Computed values

Compound	Symmetry	System	Method	Remark	Result
ZnMgSe2	P3m1	substitutional P impurity at the Se site (next to 1 Mg and 3 Zn), biaxial ε_∥ = -0.8% on (0001), doping level 1/18	RPBE	doubtful: it includes the strain energy of another functional's geometry	substitution energy E_sub 2.11 eV
Ir2B3	C2/m	(100) surface plane, film thickness 20.9 Å	PET-MAD-S 1.6 (machine-learned potential)	-	E_surf 1.35 J/m2
SnIn	P63/mmc	(10-10) surface plane, film thickness 15.9 Å	DFT-r2SCAN	-	N(E) within ~0.2 eV of E_F 0.497 states/eV per atom
Bi2SO5	Aem2	substitutional Sn impurity at the Bi site (8-fold site), 1 of 8 replaced	HSE06@PBE	-	calculated largest gap near E_F 1.477 eV; calculated energy gap between occupied and unoccupied states 1.385 eV; cell spin magnetic moment 1 Bohr magnetons; largest atomic spin magnetic moment 0.286 Bohr magnetons